Computed values

| formula | space group | theory | energy of mixing from MgCuAs and MgCuP in the P4/nmm structure [meV/atom] |
|---|---|---|---|
| AsCu4Mg4P3 | #107 | rMS-RPBEl | 4.451 |